Computed values

With r2SCAN, we obtain for a Zn atom (with a share of the trapped electrons; neighbours O at 1.97, 1.99 and 2.21 Å; nearest metal Ga at 2.34 Å; 2.04 Å from the defect) at an O vacancy (charge 0; the missing O was bonded to 1 In, 1 Ga and 2 Zn; nearest metals Ga at 1.7 Å, Zn at 2.0 Å, In at 2.4 Å, Zn at 2.5 Å and Ga at 3.2 Å) in In-Ga-Zn oxide (amorphous, 3:2:1 metal atomic ratio) (remark: such values missed their lab check; a learned potential made the glass) a ⁶⁷Zn C_Q of 27.1 MHz and a quadrupolar asymmetry parameter η<sub>Q</sub> of 0.52. Calculations on a Zn atom (bonded to 4 O at 1.94 to 2.04 Å) in amorphous Ga-Zn-O with Ga:Zn = 2:1 (defect-free, quenched sample 4) with HSE06 on r2SCAN geometries (remark: such values missed their lab check; a learned potential made the glass) yield a ⁶⁷Zn C_Q of -17.5 MHz. With HSE06 on r2SCAN geometries, we obtain for a Zn atom (bonded to 4 O; 2.87 Å from the defect) at an O vacancy holding one H (charge -1; as H on metal; the missing O was bonded to 2 In and 2 Zn; nearest metals Zn at 1.5 Å, In at 1.7 Å, Zn at 2.1 Å, In at 2.5 Å and In at 3.5 Å) in In-Ga-Zn oxide (amorphous, 2:1:3 metal atomic ratio) (remark: such values missed their lab check; a learned potential made the glass; it may ionize in a larger cell; metals trap two of the electrons, and in HSE06 such forms are almost never as stable as charge +1) a ⁶⁷Zn C_Q of -19.4 MHz. Calculations on a Zn atom (bonded to 4 O at 1.91 to 2.06 Å) in In-Ga-Zn oxide (amorphous, 1:3:6 metal atomic ratio) (defect-free, quenched sample 8) with r2SCAN (remark: such values missed their lab check; a learned potential made the glass) yield a ⁶⁷Zn C_Q of -21.9 MHz and a quadrupolar asymmetry parameter η<sub>Q</sub> of 0.30.